Simulation summary

## ReFe3 (P63/mmc), (0001) surface, 10.0 Å film
DFT-PBE results
remark: doubtful
density of states within about 0.2 eV of the Fermi level: 1.320 states/eV per atom